[LDA] SrLiZn2Ga [Imm2]: DOS near E_F (about ±0.2 eV) = 0.528 states/eV per atom
[MS-PBEl] MgZrAuAg [F-43m]: DOS near E_F (about ±0.2 eV) = 0.445 states/eV per atom, average Fermi velocity = 5.338 10⁵ m/s
[HISS] Ba2CuAuO4 [P4/mmm]: DOS near E_F (about ±0.2 eV) = 0.319 states/eV per atom, largest single-site spin moment (m_max) = 0.643 μ_B
[PBEsol] Au3Ag2In [P-6m2], applied [11-20]–[0001] shear of +1.5%: DOS near E_F (about ±0.2 eV) = 0.280 states/eV per atom, ΔE vs. the undeformed cell = 0.529 meV atom⁻¹, shear component of the stress tensor = 0.579 GPa
[HSEsol] Zr4Mo [I4/m], with the lattice vectors of Ti4Mo: DOS near E_F (about ±0.2 eV) = 0.831 states/eV per atom
[HSE06] NiPdIn4 [P4/mmm]: DOS near E_F (about ±0.2 eV) = 0.356 states/eV per atom
[LDA] Ni2GaSi [P6_3/mmc]: DOS near E_F (about ±0.2 eV) = 0.325 states/eV per atom
[TM] Pt2MgGa [P4/mmm], on the lattice of Pt2AgGa: DOS near E_F (about ±0.2 eV) = 0.245 states/eV per atom, average Fermi velocity = 8.803 10⁵ m/s
[r2SCAN] TaCo5 [Cmmm], with the lattice vectors of TaRh5: DOS near E_F (about ±0.2 eV) = 0.886 states/eV per atom, spin polarisation in the vicinity of the Fermi level = -17.39 %, largest single-site spin moment (m_max) = 1.896 μ_B
[PBEsol+SOC] La3As2Sb [P-3m1]: DOS near E_F (about ±0.2 eV) = 0.151 states/eV per atom
[WC] InAlAsBi [Pmmn] (remark: doubtful: the cells may differ in a second way, such as a distortion that only some of them made, so their differences needn't come from the stated change): DOS near E_F (about ±0.2 eV) = 0.337 states/eV per atom
[r2SCAN] W3VC2Si2 [P3m1]: DOS near E_F (about ±0.2 eV) = 0.495 states/eV per atom